Computed values

GGA-PBEsol predicts that a neutral Zn interstitial in BaCuZn2 (R-3m) (32-atom cell) has a density of states N(E) averaged over approximately EF ± 0.4 eV of 0.572 states/eV per atom. HSE06+D3(BJ) predicts that the neutral Se vacancy (V(Se)) (site 1 of 2) in Hf2NbSe2Te4 (P3m1) (36-atom supercell) has a density of states N(E) averaged over approximately EF ± 0.4 eV of 0.356 states/eV per atom. r2SCAN meta-GGA predicts that Mg2Cu3P (P63/mmc) has a density of states N(E) averaged over approximately EF ± 0.4 eV of 0.195 states/eV per atom. r2SCAN meta-GGA gives L21 TiFe2Al a density of states N(E) averaged over approximately EF ± 0.4 eV of 0.774 states/eV per atom, a spin polarization near the Fermi level of -78.89 % and a max. atomic spin moment ms of 0.758 μB. r2SCAN meta-GGA gives In substituting for Si (next to 6 Pd and 3 Sc) in ScHfPd4Si2 (Amm2) (1 in 8) a density of states N(E) averaged over approximately EF ± 0.4 eV of 0.431 states/eV per atom. SOGGA gives Cu7Al6 (R-3m) a density of states N(E) averaged over approximately EF ± 0.4 eV of 0.289 states/eV per atom. WC predicts that the neutral Pt vacancy (V(Pt)) in Rh2PtIn (P4/mmm) (32-atom supercell) has a density of states N(E) averaged over approximately EF ± 0.4 eV of 0.985 states/eV per atom. HISS predicts that Sc3C2 (R-3c) has a density of states N(E) averaged over approximately EF ± 0.4 eV of 0.533 states/eV per atom.